DFT results

PET-OMat-S (machine-learned potential) run on Li₄Cu₂AgAl in R3̄m, no. 166, (112̄0) surface, 10.6 Å thick layer finished: specific surface energy = 0.68 J m-2
PET-MAD-S 1.6 (machine-learned potential) run on Pb₃Sn₂S₄Se in R3m, no. 160, (112̄0) surface, 8.5 Å thick layer finished: specific surface energy = 0.19 J m-2
DFT-PBE run on GeSc₂SeTe₃ in Imm2, no. 44, (010) surface, 5.9 Å thick layer finished: mean NN distance = 2.717 Å, film thickness (nucleus to nucleus) = 3.746 Å, minimum interatomic distance = 2.562 Å
PBE+D3(BJ) run on Ge₂RhVTe₆ in R3, no. 146, sheet, 2 monolayers finished: cleavage energy Ecl = 0.52 J m-2
SevenNet-0 (machine-learned potential) run on WMoSi4 in C2/m (remark: without LO-TO splitting) finished: maximum zone-center phonon frequency (no LO-TO splitting) = 343 cm-1
DFT-PBE run on Ta₂VC₃ in I4/mmm, no. 139 finished: incompressibility = 308 GPa
PW91 run on AlInSb₂ in P4̄m2, no. 115 (remark: doubtful: it includes the strain energy of another functional's geometry) finished: ΔE_mix vs. F4̄3m AlSb and F4̄3m InSb = 10.93 meV/atom
DFT-PBEsol run on CdHgSeTe in R3m, no. 160, (112̄0) surface, 8.9 Å thick layer finished: conduction band minimum below the vacuum level = 4.27 eV
SevenNet-0 (machine-learned potential) run on zinc silicon nitride in P3m1, no. 156, V(N)⁰ defect (next to 1 Si), 36 atoms per supercell, pure elements as reference finished: energy of formation = 1.75 eV
PBE+rVV10L run on WNbSe₂Te₂ in P3m1, no. 156, Ta(Nb) defect, on 1 of 4 sublattice sites finished: density of states within about 0.4 eV of the Fermi energy = 0.447 states/eV per atom
DFT-PBE run on α-cobalt in P6₃/mmc, no. 194, Fe(Co) defect, doped with 4.17% iron and biaxially strained by -3% in the (0001) plane finished: a = 2.413 Å, c-axis lattice parameter = 4.127 Å, ⟨dNN⟩ (dopant site, 12-fold coordination) = 2.465 Å, volume change per atom = 0.521 %
rVV10 run on AsSbS₃ in C2/m, no. 12 finished: V/N = 24.2 A^3/atom